Computed values

| formula | case | method | remark | result |
|---|---|---|---|---|
| reaction Ir(cod)(Cp)* → Ir(cyclo[CCH2CH2CHCHCH2CH2CH])(Cp)* + H* on Ir(111) precovered with 5.6 NH per nm² | 1.61 nm² cell, cod: 1,5-cyclooctadiene | harmonic transition-state theory on rev-vdW-DF2 | this method missed its lab check on clean surfaces' barriers; the layer has a lower arrangement that the search missed; the layer rearranges into a higher form than its reference, and a lower one may exist; the search may have missed a lower arrangement of the layer; may be too fast, as any rise to the separated fragments isn't counted | 200 °C forward rate constant, log10(k/s⁻¹) 0.1; 300 °C forward rate constant, log10(k/s⁻¹) 2.3; 400 °C forward rate constant, log10(k/s⁻¹) 3.9; log₁₀ of the reaction probability per gas-surface collision at 300 °C, without blocking by the layer -7.0 |
| the reaction HCOOH* → COOH* + H* on Ru(10-15) precovered with 1.8 acac per nm² | 1.69 nm² cell, acac: acetylacetonate | harmonic transition-state theory on r2SCAN+rVV10//rev-vdW-DF2 | the same calculation in rev-vdW-DF2 missed its lab check on clean surfaces' barriers; the saddle is mainly another motion than the bond's breaking | 200 °C forward rate constant, log10(k/s⁻¹) 11.0; 300 °C forward rate constant, log10(k/s⁻¹) 11.4; 400 °C forward rate constant, log10(k/s⁻¹) 11.7; log10 of the reverse reaction rate per site in s⁻¹ at unit coverages and 300 °C 3.5 |
| elementary step Hf(NH2)(HI)I3* → Hf(NH2)I3* + HI* on HfN(100) with mixed Hf/N termination | - | harmonic transition-state theory on rev-vdW-DF2 | this method missed its lab check on barriers; freeing the products takes more than this barrier; only an estimate, as no saddle converged; a reactant or product has no intact minimum | 200 °C forward rate constant, log10(k/s⁻¹) 10.8; 300 °C forward rate constant, log10(k/s⁻¹) 11.1; 400 °C forward rate constant, log10(k/s⁻¹) 11.3 |
| the reaction CH3NC(CH2)N* → CH3NC(CH)N* + H* on Al/Cu-terminated θ-CuAl2(101) | - | harmonic transition-state theory on RPBE//rev-vdW-DF2 | - | 200 °C forward rate constant, log10(k/s⁻¹) 3.4; 300 °C forward rate constant, log10(k/s⁻¹) 5.2; 400 °C forward rate constant, log10(k/s⁻¹) 6.4; log10 of the reverse reaction rate per site in s⁻¹ at unit coverages and 300 °C 3.1 |
| elementary step AlH(CH3)2F* → AlH(CH3)F* + CH3* on RuAl(110) with mixed Al/Ru termination | - | harmonic transition-state theory on optB88-vdW//rev-vdW-DF2 | the same calculation in rev-vdW-DF2 missed its lab check on barriers | 200 °C forward rate constant, log10(k/s⁻¹) 10.7; 300 °C forward rate constant, log10(k/s⁻¹) 11.1; 400 °C forward rate constant, log10(k/s⁻¹) 11.3; log10 of the reverse reaction rate per site in s⁻¹ at unit coverages and 300 °C 3.5 |
| Langmuir–Hinshelwood step Co(tmeda)Cl2* + SiCl3* → Co(tmeda)Cl* + SiCl4* on Si-terminated CoSi2(111) | tmeda: tetramethylethylenediamine | harmonic transition-state theory on RPBE//rev-vdW-DF2 | close to its periodic image, so may depend on the cell's size; further bonds break past the saddle | log10(k_f/s⁻¹) at 200 °C, per site at unit coverages 5.1; log10(k_f/s⁻¹) at 300 °C, per site at unit coverages 6.3; log10(k_f/s⁻¹) at 400 °C, per site at unit coverages 7.2 |
| cleavage of Si3H8* into SiH3SiHSiH3* + H* on a TaSi2(10-12) slab terminated by Si and pre-covered by 7.9 CH3 per nm² | in-plane cell area 1.53 nm² | harmonic transition-state theory on r2SCAN+rVV10//rev-vdW-DF2 | the same calculation in rev-vdW-DF2 missed its lab check on clean surfaces' barriers; the surface itself rearranges; the layer rearranges into a lower form than its reference; an adsorbed state may be short-lived; it may split as it lands; the layer has a lower arrangement that the search missed; the saddle has no imaginary mode on a rigid slab; counts from the reactant's rearranged layer; the top may be too high, as its layer is in a higher form than the reactant's; the saddle is mainly another motion than the bond's breaking; further bonds break past the saddle | 200 °C forward rate constant, log10(k/s⁻¹) -7.6; 300 °C forward rate constant, log10(k/s⁻¹) -4.7; 400 °C forward rate constant, log10(k/s⁻¹) -2.7 |
| reaction SiHCl3* → SiCl3* + H* on Si-terminated tetragonal MoSi2(112) precovered with 4.0 N(CH3)2 per nm² | in-plane cell area 1.24 nm² | harmonic transition-state theory on rev-vdW-DF2 | this method missed its lab check on clean surfaces' barriers; the barrier may be too low, as DFT didn't follow the whole path; may be too fast, as any rise to the separated fragments isn't counted | 200 °C forward rate constant, log10(k/s⁻¹) 2.9; 300 °C forward rate constant, log10(k/s⁻¹) 4.5; 400 °C forward rate constant, log10(k/s⁻¹) 5.7; log₁₀ of the reaction probability per gas-surface collision at 300 °C, without blocking by the layer -9.1 |